Calculated properties

Calculations on Nb₃Zr₃VBi₂ in #189 with AM05 yield a computed bandgap of 0.00 eV.
With HSE06, we obtain for zinc-blende ZnS a computed bandgap of 3.30 eV. In the lab, ZnS (F-43m) shows a band gap of 3.6 eV (sphalerite).
With PET-OMat-S (machine-learned potential), we obtain for Si2GeC3 in Cm (Cm order with 50% unlike pairs) a formation energy per atom of -0.05 eV/atom.
Calculations on ZrNb₃CrN₅ in #44 with PBEsol yield a lattice parameter along the a axis of 3.080 Å, a unit-cell parameter b of 4.362 Å, a cell length c of 15.46 Å, a density of 7.869 g/cm^3 and a ⟨d_NN⟩ of 2.132 Å.
Calculations on ZrTiIr in #74 (-1% biaxial strain in the (001) plane) with r²SCAN yield a maximum distance from Ir to its first-shell neighbors of 3.136 Å and a strain component in the direction normal to (001) of 1.013 %.
Calculations on CH₃F₂NOS in #2 (-1% biaxial strain in the (100) plane) with HSE06+BSE yield a binding energy E_b of the lowest-energy direct exciton of 3.041 eV, an energy of the first bright exciton of 5.360 eV and an index of refraction at 589 nm (excitons included) of 1.585.
With r2SCAN+D3(BJ), we obtain for HfSSe in #12 (at 3 GPa) a harmonic mean of the directional hole effective masses of 0.462 m₀.
With PBEsol, we obtain for MgMn₄Ga₃ in #166 a formation energy per atom of 0.02 eV/atom.
Calculations on Hf₂TiPd₂Ni₂Sb₄ in #6 with BLYP yield an average DOS within approximately ±0.4 eV of the Fermi level of 0.414 states/eV per atom.
Calculations on LaNiSb in #194 (+2.4% biaxial strain in the (10-10) plane) with r²SCAN yield an average DOS within approximately ±0.2 eV of the Fermi level of 0.484 states/eV per atom, an energy difference ΔE with respect to the unstrained lattice of 8.289 meV atom⁻¹ and an average in-plane stress (tensile positive) of 2.312 GPa.
With WC, we obtain for HfPd₃Te₂Se₆ in #1 (remark: doubtful: it includes the strain energy of another functional's geometry) a formation energy per atom of -0.49 eV/atom.
Calculations on SiGe in #58 (on the lattice of SiSn) with r²SCAN yield a ⟨d_NN⟩ of 2.553 Å and an average Ge-site bond length (4 nearest neighbors) of 2.620 Å.
Calculations on IrRu₆ in #166 with SevenNet-l3i5 (machine-learned potential) yield a bulk modulus B_0 of 334 GPa.
With PET-OMat-S (machine-learned potential), we obtain for TaVNi6 in Pmm2 (+1.2% biaxial strain in the (010) plane) an average volume per atom of 11.9 Å3/atom.
With PBEsol, we obtain for Hf₂GaN in #194 an average volume per atom of 15.1 Å3/atom.
With r²SCAN, we obtain for Cd₄SnSiO₈ in #156 an average volume per atom of 14.2 Å3/atom.
Calculations on Ba₂NiPtRu₂Ge₄ in #115 (+2.25% biaxial strain in the (001) plane, other dimensions held) with TM yield an average DOS within approximately ±0.2 eV of the Fermi level of 0.411 states/eV per atom.
Calculations on In₂Ga₃As₂Bi₃ in #44 with SOGGA yield an average DOS within approximately ±0.2 eV of the Fermi level of 0.114 states/eV per atom.
Calculations on In₆TeSe₂S₃ in #156 with HSE06+D3 yield an average volume per atom of 29.5 Å3/atom.
With LAK, we obtain for Ge2CuS3 in P-3m1 an average volume per atom of 18.3 Å3/atom.
Calculations on C₁₆H₂₂Br₆F₂N₂Sn in #2 with rVV10 yield a bulk modulus B_0 of 13 GPa.
Calculations on TaTi₂S₂Se₄ in #8 (-1.5% biaxial strain in the (001) plane) with BEEF-vdW yield an average DOS within approximately ±0.2 eV of the Fermi level of 0.434 states/eV per atom.
With SCAN0, we obtain for BaLuCuS₂Se in #63 a computed bandgap of 2.81 eV.
With r2SCAN+rVV10, we obtain for Pd₂SeS₃ in #4 (-0.8% biaxial strain in the (001) plane) a lattice parameter along the a axis of 5.601 Å, a unit-cell parameter b of 5.501 Å, a cell length c of 7.705 Å, a density of 5.428 g/cm^3, a ⟨d_NN⟩ of 2.218 Å and a minimum distance from Se to its nearest neighbors of 2.238 Å.